Computed values

At the HSE06 hybrid DFT level, a Fe_Au center in A15 V3Au (sublattice concentration 1/8) shows a substitution energy E_sub of 0.64 eV.
According to r2SCAN meta-GGA, a Ga_Ge center in orthorhombic calcium metagermanate perovskite (sublattice concentration 1/8) has a substitution energy E_sub of 1.28 eV.
At the r2SCAN-L level, an Ag_Zn center in chalcopyrite zinc tin phosphide in I-42d (sublattice concentration 1/8) (remark: doubtful: it includes the strain energy of another functional's geometry) shows a substitution energy E_sub of 1.65 eV.
According to DFT (PBEsol), a Li_Pd center in orthorhombic palladium monosilicide (sublattice concentration 1/16) has a substitution energy E_sub of 1.25 eV.